monoclinic Sn3GeSi2N8 (Pm) by PBE → mean distance from Sn to its 4 nearest neighbours 2.037 Å
monoclinic Zr2SnGeSi2N8 (Pm) by PBE → mean distance from Sn to its 4 nearest neighbours 2.030 Å, mean distance from Zr to its 4 nearest neighbours 2.073 Å
triclinic SnGe4CSi14 (P1) by r2SCAN → mean distance from Sn to its 4 nearest neighbours 2.547 Å
triclinic Mg3SnGe2Si2N8 (P1) by PBE → mean distance from Sn to its 4 nearest neighbours 2.318 Å